Q: What does HSE06 ΔSCF on r2SCAN+rVV10 geometries give for a surface O atom (bonded to Si, and to Ru of the adsorbate; 0.2 Å below the adsorbate-free surface's top heavy atom) beside the adsorbed product of the step O-Ru(C5H5)* + H2 → O-RuH* + CpH (earlier: RuCp2 binds at O-H and loses Cp as CpH) on silanol-terminated SiO2 (α-cristobalite, (101) face) with 4.9 single ≡Si–OH sites per nm² (coverage 0.61 per nm²) (remark: its lab check passed, but had no case like this; the product may have lower forms)?
A: The O 1s core ionization energy (relative to the vacuum level of the surface with no adsorbate, calibrated using one experimental peak) is 535.73 eV and the O 1s BE shift from the substrate signal is -2.23 eV.

Task: estimate the ωB97X-D3(BJ) result for the product complex of the gas-phase ligand exchange RhCl3 + Al(CH3)3 → Rh(CH3)Cl2 + Al(CH3)2Cl (singlet).
Answer: overall charge on the first reactant's atoms by Hirshfeld (stockholder) partitioning -0.22 e